At the optB88-vdW level, a neutral B_i center in hexagonal lanthanum platinum arsenide LaPtAs in P6_3/mmc (24-atom cell, μi = μi(pure element)) (remark: doubtful: it includes the strain energy of another functional's geometry) shows a formation energy E_f of 2.07 eV.

According to hybrid DFT (HSE06), a neutral Zn_Pt center (12-fold site) in tetragonal platinum zinc silicide Pt7ZnSi2 in I4/mmm (30-atom cell, μi = μi(pure element)) (remark: doubtful: it includes the strain energy of another functional's geometry) has a formation energy E_f of -0.61 eV.